DFT results

strontium zinc tungstate (Sr2ZnWO6) [C2/m, no. 12] | HSE | formation energy: -2.50 eV/atom
NiVF4 [Cmmm, no. 65] | r²SCAN | formation energy: -2.66 eV/atom
strontium indium sulfide (SrIn2S4) [Cccm, no. 66] | GGA-PBE | formation energy: -1.05 eV/atom
Hg4MnSe5 [R3m] | r2SCAN+rVV10 | formation energy: -0.36 eV/atom
scandium niobate (ScNbO4) [Pnc2, no. 30] | r²SCAN | formation energy: -3.35 eV/atom
KF3 [R-3m, no. 166] | HSE | formation energy: -1.33 eV/atom
Sc6Be16Si7 [Fm-3m, no. 225] | r²SCAN | formation energy: -0.15 eV/atom
MnNb4S8 [P63/mmc, no. 194] | r²SCAN | formation energy: -1.31 eV/atom
CsNaSe [P4/nmm, no. 129] | HSE | formation energy: -1.21 eV/atom
MnGaSb2O6 [P-1, no. 2] | r2SCAN+rVV10 | formation energy: -1.76 eV/atom
Fe2WO6 [Fdd2, no. 43] | r2SCAN+U | formation energy: -1.77 eV/atom
Li2SiS3 [Cc, no. 9] | r²SCAN | formation energy: -1.21 eV/atom